crystal & symmetry & theory & remark & S-wave velocity of the polycrystalline material [km/s] & elastic Debye temperature θ$_{D}$ [K] \\
\hline
SrCa2Cd3Se6 & C2 & DFT-PBEsol & - & 2.225 & 254.3 \\
tetragonal MnPt$_{4}$ & No. 87 & DFT-PBEsol & not the ground state & 2.039 & 278.7 \\
orthorhombic Ag$_{2}$CuMg & No. 25 & hybrid DFT (HSE06) & - & 1.822 & 239.2 \\
ScAgAl & Amm2 & DFT-PBEsol & doubtful: it relaxed to a cell whose proportions differ from the given one's by over 8% & 3.085 & 387.4 \\
orthorhombic Hg$_{2}$MgTe$_{3}$ & No. 36 & WC & - & 1.341 & 138.2 \\
AlGaV2O8 & Cm & HSE12 & - & 4.235 & 635.3 \\
monoclinic AsNa$_{6}$PS$_{8}$ & No. 6 & DFT-PBEsol & - & 1.626 & 184.2 \\
orthorhombic CrMo$_{2}$Si & No. 40 & MACE-MPA-0 (machine-learned potential) & - & 3.760 & 519.1 \\
monoclinic Br$_{2}$Cl$_{2}$KPdRb & No. 10 & DFT-PBEsol & - & 1.456 & 151.6 \\
Ag4Zn2Si2Se5S3 & P1 & PET-OMAD-S (machine-learned potential) & - & 1.898 & 226.3 \\
orthorhombic Al$_{2}$CrFe$_{2}$Re$_{3}$ & No. 69 & DFT (r2SCAN) & - & 3.270 & 462.7 \\
rhombohedral F$_{6}$FeGe & No. 148 & DFT-PBEsol & - & 2.542 & 358.8 \\